Computed values

- Y2Nb3N [P4/nmm]: r²SCAN mean atomic volume 19.1 Å^3/atom